First-principles data

L12 Ni$_{3}$Pt by EAM (force field) => mean atomic volume 11.4 Å³ per atom
PbSnSe2 (R3m) by HSE06@PBE => theoretical minimum vertical band gap 1.327 eV
ordered Ge$_{0.9}$Si$_{0.1}$ (I$\bar{4}$m2), strained +2.4% in shear between [001] and [100] by Tersoff (force field) (remark: without LO-TO splitting) => highest Γ-point phonon frequency 434 cm^-1
ordered W$_{0.75}$Mo$_{0.25}$Fe$_{2}$ (P3m1), (10$\bar{1}$0) biaxial strain, ε = -2% by SevenNet-0 (machine-learned potential) => mean atomic volume 11.9 Å³ per atom
SnSiO4 (Cmmm), -0.5% biaxial strain in the (001) plane by DFT (PBEsol) => mean atomic volume 9.9 Å³ per atom
MoPtMn$_{2}$ intermetallic (F$\bar{4}$3m) by AM05 (remark: doubtful: it includes the strain energy of another functional's geometry) => formation enthalpy 0.12 eV/atom
MAX-phase Ti$_{2}$CGe, uniaxially strained by -0.75% along [0001] by DFT (PBE) (remark: doubtful: it includes the strain energy of another functional's geometry) => strain energy per atom 2.107 meV per atom
ordered AlSe$_{0.75}$S$_{0.25}$ (P3m1), uniaxially strained by -0.5% along [11$\bar{2}$0] by hybrid DFT (HSE06) => theoretical minimum vertical band gap 3.152 eV